Simulation summary

uncovered monoclinic HfO₂ (-111), etch step *Hf + *OH + HBr(g) → *Hf-Br + H2O(g) (HBr turning OH into H2O; once the site has reacted with 1 HBr), 1.31 nm^2 surface supercell by rev-vdW-DF2//r2SCAN+rVV10 (remark: not checked against measurements; other bonds change too) -> reaction energy ΔE = E(separated products) − E(separated reactants) -0.11 eV, energy change on desorption of the gaseous product 0.61 eV
amorphous InGaZnO4, In atom (bonded to 5 O; 2.48 Å from the defect) at interstitial H (charge +1; as a hydroxyl; nearest metals In at 2.5 Å, In at 2.7 Å, In at 2.7 Å, Ga at 2.7 Å and Ga at 2.8 Å) by r2SCAN (remark: such values missed their lab check, which had only other elements; a learned potential made the glass) -> indium-115 quadrupolar coupling C_Q -287 MHz, asymmetry parameter of the nuclear quadrupole interaction 0.84
non-crystalline In–Ga–Zn oxide with [In]:[Ga]:[Zn] = 4:1:1, O atom (bonded to 2 In and 2 Ga; 3.00 Å from the defect) at an O vacancy holding one H (charge +1; as H on metal; the missing O was bonded to 2 In and 2 Ga; nearest metals Ga at 1.8 Å, Ga at 2.0 Å, In at 2.3 Å, In at 2.4 Å and Ga at 3.4 Å) by r2SCAN (remark: not checked against measurements; a learned potential made the glass; without the cell's charged background, about 0.2 eV higher per unit of positive charge; with the core hole its sign may differ) -> O 1s XPS binding energy shift (initial-state approximation) referenced to the mean of all O sites in the defect-free film 0.62 eV, ΔEB(O 1s, initial state) with respect to the same site in the defect-free cell 0.22 eV
rhombohedral LaAlO3 (R-3c), interstitial H, charge -1 by r2SCAN (remark: such values missed their lab check, which had only other elements) -> initial-state chemical shift of the La 3d binding energy with respect to the defect-free host, averaged over 2 atoms located 1.9 Å from the center of the defect -0.85 eV, initial-state chemical shift of the Al 2p binding energy with respect to the defect-free host, averaged over 4 atoms located 2.7 Å from the center of the defect -0.02 eV, initial-state chemical shift of the La 3d binding energy with respect to the defect-free host, averaged over 4 atoms located 4.2 Å from the center of the defect -0.24 eV, Al 2p XPS binding energy shift from the pristine host (initial-state approximation, one atom 4.7 Å away from the defect center) -0.06 eV
amorphous SiO2 with 4.1 OH per nm², reaction O-H* + Mo(C6H6)2 → O-Mo(C6H6)(C6H6·H)*, 1.45 nm² cell, gas at 10 Pa by transition-state theory on ωB97M-V//r2SCAN+rVV10 (remark: r2SCAN+rVV10 missed its lab check on sticking probabilities; a lower path may exist; one patch of a glass that a learned potential made; the slab has a lower form) -> Arrhenius activation energy of the reaction from the adsorbed state at 250 °C 1.07 eV, log10 of the surface reaction rate constant relative to the adsorbed state, k in s⁻¹, T = 250 °C 2.0, lg(k_rev/s⁻¹), T = 250 °C 5.0
Pd₂NiTe₂ (No. 72), geometry optimized at the r²SCAN level, axis convention c < a < b by r2SCAN with spin–orbit coupling + Boltzmann transport with a constant mean free path (remark: the same calculation in r2SCAN missed its lab check; the mean Hall coefficient's sign depends on the scattering that is assumed) -> weak-field ordinary Hall coefficient at 295 K with the magnetic field along the a axis 2.35 ×10⁻¹⁰ m³/C, low-field Hall coefficient R0 for H ∥ b at T = 295 K -3.93 ×10⁻¹⁰ m³/C, initial slope dρ_H/dB of the ordinary Hall resistivity at 295 K for B ∥ c (negative if electron-like) -1.58 ×10⁻¹⁰ m³/C, orientationally averaged weak-field ordinary Hall coefficient at 295 K -1.05 ×10⁻¹⁰ m³/C
ion-pair production in the gas phase (e + Re(O)H → ReH⁺ + O⁻ + e) by PBE0-D3(BJ)//ωB97X-D3(BJ) (remark: not checked against measurements; includes a large, rough spin-orbit shift; a ground state's spin is unsure) -> thermochemical threshold Eth(0 K) 12.22 eV
L21 AlNbNi₂ by r2SCAN with spin–orbit coupling (remark: not checked against measurements; the lattice has imaginary phonons at 295 K in one or more functionals) -> specific Sharvin conductance, (001) plane 0.565 ×10¹⁵ S/m², specific Sharvin conductance, (110) plane 0.595 ×10¹⁵ S/m², specific Sharvin conductance, (111) plane 0.620 ×10¹⁵ S/m², orientation-averaged ballistic conductance per unit area 0.597 ×10¹⁵ S/m²
dissociative electron ionisation of an isolated HNCO molecule into HNC⁺, atomic oxygen and 2 outgoing electrons, parent molecule: isocyanic acid by ωB97M-V//ωB97X-D3(BJ) -> thermochemical threshold Eth(0 K) 17.95 eV
interstitial O near the interface of amorphous Al2O3 on amorphous InGaZnO4, 5.3 Å into the amorphous InGaZnO4 from interface 2, bonded to 1 Ga + 1 O + 1 Zn at charge +2, bonded to 1 Ga + 2 In at charge -2 by TASK (remark: one site in one model; the same calculation in HSE06 missed its lab check) -> U_eff (q = 0) 0.52 eV
amorphous TiO₂ surface bearing 4.1 OH groups per nm², HfCl4 adsorbed on a full inhibitor layer of (dimethylamino)trimethylsilane (bound by SiMe3(NMe2) + H* → SiC3H9* + C2H7N; 3.4 per nm²), less one molecule per cell,, simulation cell cross-section 1.46 nm² by transition-state theory on optB88-vdW//r2SCAN+rVV10 (remark: not checked against measurements; one patch of a glass that a learned potential made; with estimated vibrations) -> Arrhenius activation energy for molecular desorption (250 °C) 1.61 eV, common logarithm of k_des in s⁻¹ for the molecularly adsorbed species leaving intact at 150 °C -0.7, common logarithm of k_des in s⁻¹ for the molecularly adsorbed species leaving intact at 250 °C 2.9, common logarithm of k_des in s⁻¹ for the molecularly adsorbed species leaving intact at 350 °C 5.4
N on O's site in amorphous In-Ga oxide (In:Ga = 1:2), at an O site originally bonded to Ga at 1.84 Å, Ga at 1.88 Å, In at 2.17 Å by HSE06 (relaxed in HSE06) (remark: a learned potential made the glass; not checked against measurements, and a related check on crystals missed; one site in one model) -> acceptor level (1-/0) below Ec 0.94 eV, acceptor ionization energy (1-/0) 1.91 eV
amorphous Si3N4 with 4.3 NH2 and 4.3 NH per nm², (cyclopentadienyl)tris(dimethylamido)hafnium adsorbed on a full inhibitor layer of acetylacetone (enol) (bound by Hacac + NH2* → C5H7O2* + NH3; 3.4 per nm²), less one molecule per cell,, 1.16 nm² cell by rev-vdW-DF2//r2SCAN+rVV10 (remark: not checked against measurements; one patch of a glass that a learned potential made; the slab has a lower form) -> adsorption energy of the intact molecule, negative when bound -0.78 eV
elementary step CH₃OH* → CH₃* + OH* on Mo(110) at an Br precoverage of 6.2 nm⁻², cell cross-section 1.12 nm^2 by RPBE//rev-vdW-DF2 (remark: a structure isn't fully relaxed) -> activation energy from the adsorbed reactant 1.56 eV, reverse activation barrier from the separately adsorbed products 2.64 eV, apparent activation energy relative to the gas-phase reactant 1.52 eV, ETS(covered) − ETS(clean), both relative to the gas phase 0.54 eV
the reaction SiH3I* → SiH3* + I* on Ni/Si-terminated NiSi(111) by RPBE//rev-vdW-DF2 (remark: the saddle is mainly another motion than the bond's breaking; the reactant is unbound in this method, so this means little) -> activation energy from the adsorbed reactant 0.35 eV
4H-SiC, vanadium substitutional on carbon, 4H polytype, quasi-cubic C site, neutral charge state with 3 unpaired electrons, V relaxed off-site into an interstitial–vacancy-like pair, defect concentration 1 × 10²⁰ cm⁻³ by r2SCAN + T-matrix and Boltzmann transport (remark: this method missed its lab check; leaves out scattering by the defect's spin or reorientation) -> mean phonon-defect scattering rate at 2 THz (force-constant perturbation only) 0.32 ns⁻¹, mean phonon-defect scattering rate at 3 THz (force-constant perturbation only) 1.8 ns⁻¹, mean phonon-defect scattering rate at 4 THz (force-constant perturbation only) 7.0 ns⁻¹, mean phonon-defect scattering rate at 6 THz (force-constant perturbation only) 85 ns⁻¹, mean phonon-defect scattering rate at 8 THz (force-constant perturbation only) 200 ns⁻¹, mean phonon-defect scattering rate at 12 THz (force-constant perturbation only) 180 ns⁻¹
NiO (No. 166) by rev-vdW-DF2 (remark: open d shells are described poorly without a U) -> top of the phonon spectrum, neglecting LO/TO splitting 446 1/cm, ZPE 0.052 eV per atom, vibrational entropy S_vib(298 K), per mol f.u. 42.6 J/(mol K)
one Pd atom on free-standing pristine monolayer InSe, at its deepest site by r2SCAN+rVV10 -> vertical distance from the sheet midplane 0.29 Å, Bader partial charge of palladium -0.64 e, Hirshfeld spin population of Pd, N↑ − N↓ 0.00 μ_B, net spin magnetization 0 μ_B, shortest Pd-In distance 2.63 Å
interstitial O in a stack of amorphous SiO2 between Mo(110) electrodes with 1.8 more O per nm², 7.6 Å from the electrode's outer plane at interface 1, in the amorphous SiO2, 8.9×10¹³ per cm² by HSE06 (remark: one site in one model; the defect moves or rebonds away from this site; includes another atom's leaving its site; includes a wider rearrangement of the stack; a lone defect's would differ; only one void was searched; not checked against measurements) -> defect formation energy at the electrode Fermi level, referenced to O₂ molecules -3.61 eV
HfO₂ in the orthorhombic Pbcn structure with 12.5% La and 12.5% Ta substitution on the cation sublattice, stress-free, Hf₂₄La₄Ta₄O₆₄ SQS supercell, one configuration by HSE06 on r2SCAN+rVV10 geometries (remark: not checked against measurements; the polar phase is strongly distorted) -> HOMO offset relative to the polar orthorhombic Pca2_1 phase, with levels aligned at the anions -0.17 eV, conduction band minimum relative to that of the polar Pca21 phase (aligned at the anions) 0.01 eV
gaseous Zr(NMe2)4, name: tetrakis(dimethylamido)zirconium (TDMAZ) by B2GP-PLYP-D3(BJ)//ωB97X-D3(BJ) (remark: not checked against measurements) -> IE_v 7.30 eV, adiabatic IE 6.74 eV
As-site-doped GaAs (F-43m) with 6.9×10²⁰ Ge atoms per cm³ (3.12% of that sublattice), neutral dopants in a periodic supercell, undoped r2SCAN lattice parameters, without SOC by HSE06 on r2SCAN geometries (remark: this method missed its lab check) -> calculated band gap change of the undoped host at the same hole concentration in a jellium background -0.017 eV, increase in the optical gap ΔEg,opt (undoped host, equal hole density in jellium) 0.424 eV, m*_opt (undoped host + jellium, same hole concentration) 0.401 mₑ, unscreened ħω_p (undoped host, same hole concentration in jellium) 1.54 eV
Ni atom dissolved interstitially in amorphous Al₂O₃, +1 charge state, average over supercells by r2SCAN (remark: a learned potential made the glass) -> Bader charge of nickel (Ni) at the saddle point of the diffusion hop 0.54 e, total magnetic moment at the transition state of migration 1 μ_B, closest-atom distance from Ni in the transition-state configuration for migration 1.92 Å, network deformation energy of the glass in the activated state of the diffusion hop 2.02 eV
thermal ALD of Ru on Ru(0001) from Ru(cymene)(tmm), then O2, then CH3OH, doses: 10 Pa for 2 s then 100 Pa for 10 s then 100 Pa for 10 s, with 5 s purges, cymene: p-cymene, tmm: trimethylenemethane by a mean-field microkinetic model on rev-vdW-DF2 (worse than guessing on published processes) (remark: this model missed its lab check; the model has no sink for the precursor's carbon, so any that stays limits growth; no sign that the precursor is stable; rests on which adsorbates are assumed to crowd each other; the precursor may go on decomposing, so the real window may end far lower; the film may be impure) -> upper edge of the ALD window within the scanned range of 50 to 400 °C 400 °C